{"formula": "Ga₂B₂As₃Sb", "sg": "P3m1", "case": "-2% biaxial strain in the (10-10) plane", "xc": "HSE06", "volume [Å³/atom]": 18.7}
{"formula": "Ni₂IrSi₄", "sg": "R3̄m", "xc": "r2SCAN", "elastic constant C33 [GPa]": 381.7, "elastic constant C44 [GPa]": 103.2, "Poisson's ratio (Hill average)": 0.315, "longitudinal speed of sound in a polycrystal [km/s]": 6.108, "transverse speed of sound in a polycrystal [km/s]": 3.178, "elastic Debye temperature [K]": 444.8}
{"formula": "Cd4Sn3Se2Te5", "sg": "R3m", "xc": "LDA", "remark": "doubtful: it includes the strain energy of another functional's geometry", "energy of formation [eV/atom]": -0.31}
{"formula": "Hg₂Cs₂Br₂I₃Cl", "sg": "Pm", "case": "+0.8% uniaxial strain along [001]", "xc": "r2SCAN", "longest distance from I to its first shell of neighbours [Å]": 2.794, "mean transverse strain [%]": -0.181}